Computed values

2L H-MoTe2 (parallel, AbA BcB), under a vertical pressure of 2 GPa, sites lettered from the bottom, anions in capitals by optB86b-vdW (remark: not checked against measurements) -> dipole potential step (upper vacuum relative to lower vacuum) -83.5 mV, interlayer shear phonon frequency with the layers treated as rigid 21.6 cm-1, wavenumber of the rigid-layer breathing mode 33.8 cm-1, K-point splitting of the top two valence bands 102 meV, atom-averaged electrostatic potential of the upper layer minus that of the lower layer -78.3 mV
2L PtS2 with antiparallel AbC-AcB stacking order, under a vertical pressure of 2 GPa, sites lettered from the bottom, anions in capitals by rev-vdW-DF2 (remark: not checked against measurements) -> dipole potential step (upper vacuum relative to lower vacuum) 137.0 mV, interlayer shear phonon frequency with the layers treated as rigid 25.9 cm-1, wavenumber of the rigid-layer breathing mode 41.9 cm-1, atom-averaged electrostatic potential of the upper layer minus that of the lower layer 125.9 mV
stack of α-In2Se3-type Ga2Se3 (fourfold side down), α-In2Se3-type Ga2Se3 (fourfold side down) and α-In2Se3-type Ga2Se3 (fourfold side up) (bottom to top) in AbBcA BaAcB AcBbA stacking, sites lettered from the bottom, anions in capitals by HSE06-D3(BJ) on r²SCAN+rVV10 geometries (remark: not checked against measurements) -> dipole potential step (upper vacuum relative to lower vacuum) -1258.4 mV, 2D electric polarization along the upward surface normal -11.142 pC/m
2L SnSe2 with antiparallel AbC-AcB stacking order, sites lettered from the bottom, anions in capitals by optB86b-vdW (remark: not checked against measurements) -> dipole potential step (upper vacuum relative to lower vacuum) 30.0 mV, interlayer shear phonon frequency with the layers treated as rigid 18.4 cm-1, wavenumber of the rigid-layer breathing mode 26.9 cm-1, atom-averaged electrostatic potential of the upper layer minus that of the lower layer 34.7 mV
bilayer of α-In2Se3 (fourfold side down) midway between AbBcA BaAcB and AbBcA CbBaC stacking, sites lettered from the bottom, anions in capitals by HSE06-D3(BJ) on r²SCAN+rVV10 geometries (remark: not checked against measurements; a layer's own planes slip at some shifts, so it may keep its form only by symmetry) -> dipole potential step (upper vacuum relative to lower vacuum) -2772.4 mV
MoSSe on MoSe2 (bilayer, AbA BcB, Se-Mo-S bottom to top), sites lettered from the bottom, anions in capitals, strained to a common lattice by rev-vdW-DF2 in Quantum ESPRESSO on VASP's geometries (remark: not checked against measurements; a Janus layer's step is sensitive to this code's pseudopotentials) -> dipole potential step (upper vacuum relative to lower vacuum) -717.1 mV
a bilayer of H-WSTe (Te-W-S from the bottom) on WSe2 midway between AbA BaB and AbA CbC stacking, sites lettered from the bottom, anions in capitals, strained to a common lattice by HSE06-D3(BJ) on r²SCAN+rVV10 geometries (remark: not checked against measurements) -> dipole potential step (upper vacuum relative to lower vacuum) -1443.4 mV
Janus Te–Mo–S monolayer (H-MoSTe) placed Te face down on single-layer MoSe2 with the AbA CbC stacking pattern, sites lettered from the bottom, anions in capitals, strained to a common lattice by optB86b-vdW (remark: not checked against measurements) -> dipole potential step (upper vacuum relative to lower vacuum) -1292.5 mV, interlayer shear phonon frequency with the layers treated as rigid 9.3 cm-1, wavenumber of the rigid-layer breathing mode 26.4 cm-1